Relaxed structures from a DFT study of the gas-phase protolysis In(CH3)F2 + HF → InF3 + CH4

They can include metastable forms and fragments. Learned potentials proposed many of the starting structures.

The reactants' complex (1 C, 3 F, 4 H and 1 In atoms, singlet), relaxed in ωB97X-D3(BJ):
9
pbc="F F F"
In 0.489 0.11 -0.53
C 0.327 -0.262 1.532
H -0.146 -1.243 1.679
H -0.299 0.516 1.988
H 1.321 -0.264 1.999
F -0.65 1.581 -1.395
F 1.817 -0.281 -1.882
F -1.449 -0.577 -1.639
H -1.41 0.42 -1.752
